First-principles data

Compound, Functional, Remark, Stretched N-H bond length in the TS geometry (bond breaking) [angstrom], "Rigid-slab imaginary frequency at the first-order saddle point, given as a positive number [cm^-1]", net Bader charge of the adsorbate at the transition state [e], Zero-point energy contribution to the forward activation barrier [eV]
dissociation of adsorbed Mo(NH)(PF3) into adsorbed MoN(PF3) and H on Mo/N-terminated β-Mo2N(001), rev-vdW-DF2, "the barrier may be far too high, as the path may not begin at the reactant's lowest pose", 1.52, 1164, -0.78, -0.14